{"formula": "Si vacancy (V_Si) near the interface of SiO₂ with the polar basal faces of 4H-SiC", "case": "6.4 Å from the SiO₂/4H-SiC(0001̄) interface (C face, interface 2), on the SiC side, site bonded to 4 C", "xc": "HSE", "remark": "one site in one model; the defect moves or rebonds away from this site; this method missed its lab check", "ε(+2/+1) − E_VBM, 4H-SiC [eV]": 1.29, "+2/+1 transition level below the CBM of 4H-SiC [eV]": 1.85, "trap energy E_T − E_V for the +2/+1 transition, with respect to the a-SiO₂ valence band [eV]": 3.74, "E_CBM(a-SiO₂) − ε(+2/+1) [eV]": 3.73, "ε(+1/-1) − E_VBM, 4H-SiC [eV]": 2.10, "+1/-1 transition level below the CBM of 4H-SiC [eV]": 1.04}